First-principles data

Crystal, Symmetry, expt., Theory, Remark, Result
cubic Fe (elemental iron), Fm-3m, Fe (Im-3m): bulk modulus = 170 GPa (293 K), PBEsol, -, bulk modulus 327 GPa
orthorhombic FeCo3, Pmmm, -, PBE, doubtful: it includes the strain energy of another functional's geometry, formation energy 0.0 eV per atom